Relaxed structures from a DFT study of Mn on Ga's site next to interstitial H in GaN (P63mc)

They can include metastable forms, forms that only their symmetry keeps from distorting, and reference structures, such as a clean host or a free molecule. Many lattices were held, and may come from another functional. Learned potentials proposed many of the starting structures, and made any amorphous part.

A supercell with the defect (77 Ga, 1 H, 1 Mn and 78 N atoms, charge +1, net moment 4 μB), relaxed in HSE06:
157
Lattice="11.1438 -2.7574 5.1846 -1.592 -8.2721 10.3692 6.3679 -5.5148 -10.3692" pbc="T T T"
N 7.963 -6.437 -8.416
Ga 6.367 -7.35 -7.775
N 9.558 -7.353 -5.823
N 6.369 -7.343 -5.825
N 12.757 -7.345 -5.824
N 4.763 -4.604 -5.775
Ga 6.383 -9.181 -5.209
Ga 4.772 -6.445 -5.166
Ga 7.967 -6.44 -5.171
Ga 11.151 -6.433 -5.187
N 6.387 -9.172 -3.256
N 9.552 -9.193 -3.232
N 12.736 -9.188 -3.234
N 15.922 -9.181 -3.232
N 4.774 -6.442 -3.219
N 7.964 -6.432 -3.223
N 11.143 -6.436 -3.235
N 3.181 -3.688 -3.22
N 6.368 -3.678 -3.221
Ga 4.762 -10.005 -2.691
Ga 7.962 -10.111 -2.602
Ga 11.145 -10.11 -2.597
Ga 14.324 -10.11 -2.601
Ga 9.553 -7.356 -2.592
Ga 12.729 -7.352 -2.596
Ga 6.375 -7.342 -2.588
Ga 4.777 -4.601 -2.589
Ga 7.962 -4.594 -2.59
Ga 15.859 -7.386 -2.515
N 6.419 -12.963 -0.711
Mn 4.864 -11.897 -0.734
N 4.719 -10.017 -0.712
N 7.936 -10.126 -0.643
N 11.136 -10.111 -0.642
N 14.325 -10.101 -0.648
N 6.365 -7.358 -0.636
N 9.545 -7.361 -0.639
N 12.732 -7.351 -0.642
N 3.166 -7.328 -0.639
N 4.783 -4.602 -0.637
N 7.959 -4.599 -0.638
N 11.141 -4.606 -0.647
N 3.199 -1.862 -0.637
Ga 7.965 -11.958 0.004
Ga 11.139 -11.945 -0.003
Ga 14.31 -11.935 -0.029
Ga 6.365 -9.184 0.006
Ga 9.542 -9.197 -0.003
Ga 12.728 -9.188 -0.005
Ga 4.773 -6.434 0
Ga 7.96 -6.435 0.001
Ga 11.138 -6.442 -0.002
Ga 14.315 -6.435 0.019
Ga 3.191 -3.693 0
Ga 6.37 -3.678 0
Ga 9.553 -3.688 -0.016
Ga 1.609 -0.968 0.004
H 4.678 -12.004 1.191
N 14.293 -11.921 1.921
N 12.721 -9.185 1.949
N 9.554 -3.692 1.94
N 9.55 -14.706 1.955
N 7.948 -11.956 1.951
N 11.135 -11.946 1.951
N 3.183 -9.188 1.951
N 6.356 -9.197 1.952
N 9.538 -9.198 1.951
N 1.586 -6.433 1.958
N 4.777 -6.435 1.953
N 7.957 -6.437 1.954
N 11.136 -6.44 1.952
N 3.187 -3.681 1.953
N 6.372 -3.675 1.955
N 4.765 -11.955 2.198
Ga 6.41 -12.902 2.644
Ga 9.552 -12.87 2.593
Ga 12.725 -12.859 2.586
Ga 4.768 -10.056 2.645
Ga 7.953 -10.115 2.597
Ga 11.134 -10.108 2.591
Ga 14.309 -10.09 2.594
Ga 9.547 -7.359 2.591
Ga 12.726 -7.353 2.597
Ga 3.182 -7.344 2.589
Ga 6.368 -7.349 2.593
Ga 1.594 -4.592 2.585
Ga 4.779 -4.597 2.591
Ga 7.957 -4.602 2.591
Ga 11.144 -4.608 2.586
Ga 3.19 -1.849 2.594
Ga 6.362 -1.839 2.591
N 14.35 -15.609 4.508
N 9.549 -12.866 4.547
N 12.732 -12.858 4.542
N 1.601 -10.118 4.542
N 7.955 -10.112 4.549
N 11.136 -10.108 4.546
N 3.192 -7.355 4.54
N 9.55 -7.354 4.546
N 6.375 -7.35 4.547
N 12.73 -7.348 4.55
N 1.6 -4.591 4.536
N 4.786 -4.592 4.545
N 7.977 -4.58 4.547
N 11.149 -4.599 4.542
N 6.376 -12.872 4.578
N 4.777 -10.1 4.578
Ga 12.75 -14.686 5.187
Ga 4.776 -11.949 5.201
Ga 7.965 -11.945 5.201
Ga 11.135 -11.942 5.185
Ga 14.293 -11.909 5.187
Ga 3.18 -9.186 5.197
Ga 6.375 -9.185 5.2
Ga 9.546 -9.19 5.186
Ga 12.72 -9.18 5.187
Ga 1.608 -6.427 5.16
Ga 4.782 -6.431 5.18
Ga 7.966 -6.427 5.183
Ga 11.138 -6.438 5.186
Ga 3.193 -3.676 5.182
Ga 6.376 -3.671 5.182
Ga 9.576 -3.67 5.186
N 12.742 -14.709 7.138
N 11.146 -11.95 7.141
N 3.182 -9.192 7.146
N 9.552 -9.19 7.144
N 1.62 -6.429 7.113
N 4.781 -6.432 7.133
N 7.964 -6.432 7.139
N 11.142 -6.429 7.142
N 7.963 -11.943 7.151
N 6.373 -9.191 7.15
Ga 0.084 -7.417 7.68
Ga 9.552 -12.872 7.772
Ga 12.737 -12.869 7.777
Ga 1.603 -10.13 7.782
Ga 4.777 -10.112 7.778
Ga 7.964 -10.107 7.787
Ga 11.141 -10.111 7.778
Ga 3.201 -7.355 7.775
Ga 9.553 -7.353 7.778
Ga 6.369 -7.35 7.769
N 4.777 -10.112 9.73
N 11.145 -10.113 9.744
N 3.18 -7.357 9.73
N 9.552 -7.35 9.744
N 6.359 -7.35 9.721
N 7.967 -10.107 9.752
Ga 11.145 -11.97 10.342
Ga 3.186 -9.198 10.368
Ga 6.36 -9.184 10.353
Ga 9.56 -9.187 10.369
N 11.151 -11.992 12.291
N 6.355 -9.18 12.309
N 9.57 -9.18 12.39
Ga 7.911 -10.137 12.89
